Calculated properties

At the HSE12s level, FeIrNiGa (space group #216) shows a D(E) averaged from about 0.2 eV below to about 0.2 eV above EF of 0.179 states/eV per atom, a near-EF spin polarization of 23.00 % and a max. atomic spin moment ms of 3.854 μB.